Formula  Symmetry  Case  Method  Remark  CBM effective mass [m0]  experiment
KMgBi  P4/nmm  -  r2SCAN  -  0.10  -
Sn2SSe3  P2/m  +3.6% biaxial strain in (001), no Poisson relaxation  optB88-vdW  doubtful: the gap is so narrow that the bands may be inverted  0.07  -
TiSiO4  Cmmm  -  r2SCAN  -  0.88  -
high quartz (SiO2)  -  biaxially strained by -0.8% in the (0001) plane  PBEsol  -  0.53  SiO2 (amorphous): electron mass 0.5 m_e (film, tunnelling effective mass, thermally grown thin oxide, Fowler-Nordheim tunnelling)
ZrGeO4  Pmn2_1  biaxially strained by +1.5% in the (100) plane  LDA  -  0.39  -
Sb2Te2S  R3m  -  PBE+D3(BJ)  -  0.15  -
ScPb2NbO6  Pmm2  -  PBEsol  doubtful  0.91  -
SnGeSi2O8  Imm2  ε_[010] = +1.5%, uniaxial  rSCAN  -  0.32  -